short-circuited stack of SrO-terminated SrRuO₃(001) bottom electrode, tetragonal P4mm BaTiO₃ (001) film and Ir(001) top electrode, film 17 cation planes thick, TiO₂-terminated, cubic perovskite SrRuO₃ and fcc Ir both strained to fit the film, abrupt interfaces and a single domain, polarized downward, planes counted in the direction of P; r²SCAN+rVV10 (remark: not checked against measurements); mean QTAIM charge of the cations in cation plane 7: 2.29 e; mean QTAIM charge of the cations in cation plane 8: 1.56 e; mean QTAIM charge of the cations in cation plane 9: 2.29 e; mean QTAIM charge of the cations in cation plane 10: 1.56 e; mean QTAIM charge of the cations in cation plane 11: 2.29 e; mean QTAIM charge of the cations in cation plane 12: 1.56 e
capacitor stack at 0 V (film: wurtzite ZnO (0001), both electrodes: W-terminated WN (0001)), 8 cation planes thick, NiAs-type WN strained to fit the film, single domain, planes counted from the interface that the polarization points away from; r²SCAN+rVV10 (remark: not checked against measurements; an interface reacted); mean QTAIM charge of the cations in cation plane 7: 1.25 e; mean QTAIM charge of the cations in cation plane 8: 0.63 e